First-principles data

| crystal | space group | system | theory | defect formation energy (DFE) with E$_{F}$ at the center of the band gap, under defect-favoring growth conditions [eV] |
|---|---|---|---|---|
| HgZnSeS | R3m | interstitial H | the study of a defect (r2SCAN, against HSE06's band edges) | 0.86 |